## Nb8Re (space group I4/mmm), at 12 GPa
DFT (r2SCAN) results
lattice parameter a: 9.672 angstrom
cell length c: 3.191 angstrom
ρ_calc: 10.34 g cm⁻³
mean nearest-neighbour (NN) spacing: 2.757 angstrom
shortest center-to-vertex distance in the Nb coordination polyhedron: 2.740 angstrom
longest center-to-vertex distance in the Nb coordination polyhedron: 3.261 angstrom

## SrAu4Bi4 (space group I4/m, tetragonal)
DFT (r2SCAN) results
lattice parameter a: 9.898 angstrom
cell length c: 5.067 angstrom
ρ_calc: 11.45 g cm⁻³
mean nearest-neighbour (NN) spacing: 2.873 angstrom

## Sc5SiSeS3 (space group Cm, monoclinic), ε_biax = -3.6% in the (010) plane
DFT (r2SCAN) results
lattice parameter a: 11.48 angstrom
cell parameter along the b axis: 5.373 angstrom
cell length c: 8.108 angstrom
ρ_calc: 4.017 g cm⁻³
mean nearest-neighbour (NN) spacing: 2.534 angstrom
shortest center-to-vertex distance in the Si coordination polyhedron: 2.520 angstrom

## BaMgAg2Al (space group I-4m2, tetragonal), [110] axis strained uniaxially by -0.5%
DFT (r2SCAN) results
lattice parameter a: 4.522 angstrom
cell length c: 12.21 angstrom
ρ_calc: 5.379 g cm⁻³
mean nearest-neighbour (NN) spacing: 2.897 angstrom
shortest center-to-vertex distance in the Ag coordination polyhedron: 2.741 angstrom
longest center-to-vertex distance in the Ag coordination polyhedron: 3.005 angstrom

## Sc6In2N (space group Fm-3m, cubic)
DFT (PBEsol) results
lattice parameter a: 8.909 angstrom
ρ_calc: 4.822 g cm⁻³
mean nearest-neighbour (NN) spacing: 2.391 angstrom

## C3Te8 (space group P-1), at 1 GPa
HSE06+D3 results
lattice parameter a: 4.645 angstrom
cell parameter along the b axis: 10.50 angstrom
cell length c: 13.17 angstrom
ρ_calc: 5.676 g cm⁻³
mean nearest-neighbour (NN) spacing: 2.123 angstrom

## BaSr2S3 (space group Immm, orthorhombic)
hybrid DFT (HSE06) results
lattice parameter a: 4.348 angstrom
cell parameter along the b axis: 6.183 angstrom
cell length c: 13.09 angstrom
ρ_calc: 3.858 g cm⁻³
mean nearest-neighbour (NN) spacing: 3.031 angstrom

## AgCu5P (space group P4/mmm, tetragonal)
DFT (r2SCAN) results
lattice parameter a: 3.861 angstrom
cell length c: 6.211 angstrom
ρ_calc: 8.190 g cm⁻³
mean nearest-neighbour (NN) spacing: 2.416 angstrom